First-principles data

The reaction O-H* + Ru(EtCp)2 → O-Ru(EtCp)* + EtCpH (Ru(EtCp)2 = bis(ethylcyclopentadienyl)ruthenium) at a full inhibitor layer of trimethoxy(propyl)silane (bound by Si(nPr)(OMe)3 + H* → SiC5H13O2* + CH4O; 2.0 per nm²), less one molecule per cell, on a-WO3 with 4.1 OH/nm² (W native oxide model) (in-plane cell area 1.46 nm², pressure of the gas 10 Pa) was studied in transition-state theory on HSE06-D3(BJ)//r2SCAN+rVV10 (remark: not checked against measurements; from a constrained structure, not a true saddle; one patch of a glass that a learned potential made; with estimated vibrations), where its log10 of the net rate per site in s⁻¹, ignoring competing reactions (150 °C) equals -5.9, its log10 of the net rate per site in s⁻¹, ignoring competing reactions (250 °C) equals -3.9 and its log10 of the net rate per site in s⁻¹, ignoring competing reactions (350 °C) equals -2.9.

Within transition-state theory on ωB97M-V//r2SCAN+rVV10, the reaction C5H7O2* + H* → Hacac at a full inhibitor layer of acetylacetone (enol) (bound by Hacac + OH* → C5H7O2* + H2O; 3.3 per nm²) on OH-terminated amorphous HfO2 (6.7 OH nm⁻²) (supercell area of 1.19 nm²) (remark: r2SCAN+rVV10 missed its lab check on layers' densities and losses; one patch of a glass that a learned potential made; the loss may only thin the layer) is found to have a log10 of the net rate per site in s⁻¹, ignoring competing reactions (150 °C) of -14.7, a log10 of the net rate per site in s⁻¹, ignoring competing reactions (250 °C) of -8.2, a log10 of the net rate per site in s⁻¹, ignoring competing reactions (350 °C) of -3.8 and a log10 of the net rate per site in s⁻¹, ignoring competing reactions (450 °C) of -0.6.

Within transition-state theory on HSE06-D3(BJ)//r2SCAN+rVV10, the reaction [C4H4N]* + MoCl5 → Cl* + [C4H4N]MoCl4 at a full inhibitor layer of pyrrole (bound by pyrrole + OH* → C4H4N* + H2O; 2.7 per nm²) on OH-terminated amorphous Al2O3 (7.2 OH nm⁻²) (in-plane cell area 1.11 nm², pressure of the gas 10 Pa) (remark: not checked against measurements; from a constrained structure, not a true saddle; its electronic state is in doubt; one patch of a glass that a learned potential made; the slab has a lower form; with estimated vibrations) is found to have a log10 of the net rate per site in s⁻¹, ignoring competing reactions (250 °C) of -8.2, a log10 of the net rate per site in s⁻¹, ignoring competing reactions (400 °C) of -6.5 and a log10 of the net rate per site in s⁻¹, ignoring competing reactions (550 °C) of -5.7.

Within transition-state theory on HSE06-D3(BJ)//r2SCAN+rVV10, the reaction C-H* + RuO4 → C-(RuO4·H)* at a full inhibitor layer of octylphosphonic acid (bound by OctPO3H2 + OH* → PC8H18O3* + H2O; 0.7 per nm²) on methylated a-SiO2 slab modeling SiOCH, bearing 2.8 Si-CH3 groups and 1.4 OH groups per nm² (in-plane cell area 1.45 nm², pressure of the gas 10 Pa) (remark: not checked against measurements; an unconfirmed saddle; one patch of a glass that a learned potential made; the slab may have a lower form; with estimated vibrations) is found to have a log10 of the net rate per site in s⁻¹, ignoring competing reactions (150 °C) of -7.4, a log10 of the net rate per site in s⁻¹, ignoring competing reactions (250 °C) of -6.0 and a log10 of the net rate per site in s⁻¹, ignoring competing reactions (350 °C) of -5.0.

The reaction Hf(NEtMe)4 → Hf(NEtMe)3* + NEtMe* (Hf(NEtMe)4 = tetrakis(ethylmethylamido)hafnium) at a full inhibitor layer of acetylacetone (enol) (bound by Hacac → C5H7O2* + ½ H2; 2.5 per nm²) on Ru (0001), bare (in-plane cell area 1.57 nm², pressure of the gas 10 Pa) was studied in transition-state theory on optB88-vdW//r2SCAN+rVV10 (remark: not checked against measurements; the inhibitors move aside, over an unknown barrier; with estimated vibrations), where its log10 of the net rate per site in s⁻¹, ignoring competing reactions (150 °C) equals -14.5, its log10 of the net rate per site in s⁻¹, ignoring competing reactions (250 °C) equals -13.0 and its log10 of the net rate per site in s⁻¹, ignoring competing reactions (350 °C) equals -12.0.

Within transition-state theory on rev-vdW-DF2//r2SCAN+rVV10, the reaction N-H* + MoCl5 → N-MoCl4* + HCl at a full inhibitor layer of hexafluoroacetylacetone (enol) (bound by Hhfac + NH2* → C5HO2F6* + NH3; 1.7 per nm²) on amorphous Si3N4 surface with 4.3 NH2 nm⁻² and 4.3 NH nm⁻² (in-plane cell area 1.16 nm², pressure of the gas 10 Pa) (remark: not checked against measurements; its edge-sharing tetrahedra may be unusually reactive; one patch of a glass that a learned potential made; the slab has a lower form; with estimated vibrations) is found to have a log10 of the net rate per site in s⁻¹, ignoring competing reactions (250 °C) of -9.7, a log10 of the net rate per site in s⁻¹, ignoring competing reactions (400 °C) of -7.8 and a log10 of the net rate per site in s⁻¹, ignoring competing reactions (550 °C) of -6.6.

The reaction C2H5S* → C2H5* + S* at a full inhibitor layer of diethyl sulfide (bound by Et2S → C2H5S* + C2H5*; 2.7 per nm²) on bare W(110) (1.48 nm² cell) was studied in transition-state theory on optB88-vdW//r2SCAN+rVV10 (remark: r2SCAN+rVV10 missed its lab check on layers' densities and losses; the loss may only thin the layer; the product can fall back, so it assumes a further step that takes 1 s; the products may lie far above their lowest places), where its log10 of the net rate per site in s⁻¹, ignoring competing reactions (150 °C) equals 9.6, its log10 of the net rate per site in s⁻¹, ignoring competing reactions (250 °C) equals 7.9, its log10 of the net rate per site in s⁻¹, ignoring competing reactions (350 °C) equals 6.6 and its log10 of the net rate per site in s⁻¹, ignoring competing reactions (450 °C) equals 5.7.

Within transition-state theory on r2SCAN+rVV10, the reaction O-H* + Ti(NMe2)4 → O-Ti(NMe2)3* + HNMe2 (Ti(NMe2)4 = tetrakis(dimethylamido)titanium) at a full inhibitor layer of butanethiol (bound by BuSH + OH* → C4H9S* + H2O; 2.7 per nm²), less one molecule per cell, on OH-terminated amorphous TiO2 (4.1 OH nm⁻²) (in-plane cell area 1.46 nm², pressure of the gas 10 Pa) (remark: not checked against measurements; one patch of a glass that a learned potential made; with estimated vibrations) is found to have a log10 of the net rate per site in s⁻¹, ignoring competing reactions (150 °C) of 4.2, a log10 of the net rate per site in s⁻¹, ignoring competing reactions (250 °C) of 4.2 and a log10 of the net rate per site in s⁻¹, ignoring competing reactions (350 °C) of 4.1.

The reaction HfI4 → HfI3* + I* at a full inhibitor layer of acetic acid (bound by AcOH → C2H3O2* + ½ H2; 6.7 per nm²), less one molecule per cell, on Cu (111), bare (in-plane cell area 1.48 nm², pressure of the gas 10 Pa) was studied in transition-state theory on rev-vdW-DF2//r2SCAN+rVV10 (remark: not checked against measurements; from a constrained structure, not a true saddle; the inhibitors move aside, over an unknown barrier; the top may be a constrained point on the way into the layer; with estimated vibrations), where its log10 of the net rate per site in s⁻¹, ignoring competing reactions (150 °C) equals -4.2, its log10 of the net rate per site in s⁻¹, ignoring competing reactions (250 °C) equals -3.4 and its log10 of the net rate per site in s⁻¹, ignoring competing reactions (350 °C) equals -2.8.

Within transition-state theory on optB88-vdW//r2SCAN+rVV10, the reaction MoCl5 → MoCl4* + Cl* at a full inhibitor layer of pyridine (bound by pyridine → C5H4N* + ½ H2; 4.5 per nm²) on clean TiN(100) (in-plane cell area 1.78 nm², pressure of the gas 10 Pa) (remark: not checked against measurements; each molecule is taken to wait as the bound ion; from a constrained structure, not a true saddle; its electronic state is in doubt; the adsorbed precursor is ionized, so this holds only at about one per cell; the product can fall back, so it assumes a further step that takes 1 s; the top may be a constrained point on the way into the layer; with estimated vibrations) is found to have a log10 of the net rate per site in s⁻¹, ignoring competing reactions (250 °C) of -1.4, a log10 of the net rate per site in s⁻¹, ignoring competing reactions (400 °C) of -1.5 and a log10 of the net rate per site in s⁻¹, ignoring competing reactions (550 °C) of -1.9.